PET-MAD-S 1.6 (machine-learned potential) run on K3LuBrCl5 in P1 finished: B0 = 15 GPa
DFT-PBEsol run on CdIn4P4S in R3m finished: B0 = 65 GPa
MACE-MPA-0 (machine-learned potential) run on TiInSeS in R3m finished: B0 = 37 GPa
MACE-MPA-0 (machine-learned potential) run on Zr4PdAg in Cmmm finished: B0 = 117 GPa
PET-MAD-S 1.6 (machine-learned potential) run on BaLuF5 in P4/mmm finished: B0 = 96 GPa
DFT-HSE06 run on YScPdCu in F-43m finished: B0 = 90 GPa
DFT-HSE06 run on InGaS2Te in Cc finished: B0 = 23 GPa
DFT-PBEsol run on Mg2GaGe in Amm2 finished: B0 = 56 GPa
HSE06+D3(BJ) run on ZrSn3Te8 in R-3m finished: B0 = 42 GPa
DFT-PBEsol run on TiFeCoGa in F-43m finished: B0 = 216 GPa
HSE12 run on Ta3HfW2 in P4/mmm finished: B0 = 203 GPa
DFT-PBEsol run on K5InO2S in P4/mmm finished: B0 = 22 GPa
SevenNet-l3i5 (machine-learned potential) run on Ta2V3C2N3 in P3m1 finished: B0 = 355 GPa
BEEF-vdW run on SrAgO2 in P4/mmm finished: B0 = 86 GPa
DFT-PBEsol run on AuSbO2 in P21/m finished: B0 = 48 GPa
PET-OMat-S (machine-learned potential) run on SrCaIr2Fe2Si4 in C222 finished: B0 = 100 GPa
PET-MAD-S 1.6 (machine-learned potential) run on Ga5P2AsSb2 in I-4m2 finished: B0 = 62 GPa
rVV10 run on Cu2TeI6 in R-3 finished: B0 = 20 GPa
DFT-HSE06 run on LiCu2AsS4 in I-42m finished: B0 = 57 GPa
DFT-PBEsol run on NaLi2BiBr6 in R-3 finished: B0 = 14 GPa
DFT-PBEsol run on Al5P2AsSb2 in R3m finished: B0 = 67 GPa
DFT-PBEsol run on PdNi2Al in P4/mmm finished: B0 = 197 GPa
PET-OMAD-S (machine-learned potential) run on In5Ga2N3As4 in R3m finished: B0 = 73 GPa
PET-MAD-S 1.6+D3(BJ) (machine-learned potential) run on Sn5PbAs6 in Cm finished: B0 = 29 GPa
DFT-r2SCAN run on Cu2P in Fm-3m finished: B0 = 130 GPa
PET-OMat-S (machine-learned potential) run on Mg2LaS3 in P-3m1 finished: B0 = 72 GPa
PET-OMat-S (machine-learned potential) run on MgRuIrAl in F-43m finished: B0 = 174 GPa
DFT-PBEsol run on CoWN2 in P6_3mc (remark: not the ground state) finished: B0 = 260 GPa
DFT-PBEsol run on In3Al2SbSe6 in C2/m finished: B0 = 49 GPa
SevenNet-l3i5 (machine-learned potential) run on BaAgCuZn in R3m finished: B0 = 44 GPa
SevenNet-0 (machine-learned potential) run on Gd3ScO in Pm-3m (remark: not the ground state) finished: B0 = 60 GPa
MACE-MPA-0 (machine-learned potential) run on ScZrSnN in P63mc finished: B0 = 135 GPa